Simulation summary

Y2Co2SiGe [Imma]; optPBE-vdW; DOS near EF (about ±0.4 eV): 0.933 states/eV per atom; mixing energy relative to YCoSi and YCoGe in the P4/nmm structure: 1.180 meV atom⁻¹
AlAuCd2Se4 [I-42m]; DFT (PBEsol); bulk elastic modulus: 60 GPa
Cl6KSrTl [P312]; r2SCAN meta-GGA; conduction-band effective mass: 0.98 m_e
AsGaLa2Pd2 [P-6m2]; DFT (PBEsol); (ρλ)_ab: 17.48 10⁻¹⁶ Ω m²; ρ × λ parallel to the c axis: 17.26 10⁻¹⁶ Ω m²; VRH Poisson's ratio: 0.388; polycrystalline longitudinal sound velocity: 3.885 km/s; aggregate shear-wave velocity VS: 1.660 km/s; θD from the mean sound velocity: 199.0 K
F6In2Zr [C2/m]; PET-MAD-S 1.6 (machine-learned potential); bulk elastic modulus: 13 GPa
C3GeSnTa3 [Amm2]; r2SCAN meta-GGA; lowest q = 0 optical phonon frequency ν_opt (minus sign if imaginary): 76.16 cm^-1
cubic LiO2Rh; DFT (PBEsol); volume: 9.5 Å^3/atom
MoAl2 [Cmcm]; LAK; DOS near EF (about ±0.2 eV): 0.261 states/eV per atom